Task: estimate the TASK result for Ga_Hf near the a-HfO₂/a-InGaZn₄O₇ interface (2.1 Å into the amorphous HfO2 from interface 2, at a site bonded to 8 O) (remark: one site in one model; a metastable level in HSE06; the glass itself may hold the carrier; the same calculation in HSE06 missed its lab check).
Answer: defect level (0/-1) above E_V of a-InGaZn₄O₇ 0.67 eV

Task: estimate the TASK result for O_i near the a-Al₂O₃/a-InGaZn₄O₇ interface (5.7 Å into the amorphous InGaZn4O7 from interface 1, bonded to 1 Ga + 2 Zn at charge +1, bonded to 3 Ga at charge -2) (remark: one site in one model; the glass itself may hold the carrier; the defect moves or rebonds away from this site; the same calculation in HSE06 missed its lab check).
Answer: defect level (+1/0) above E_V of a-InGaZn₄O₇ 0.12 eV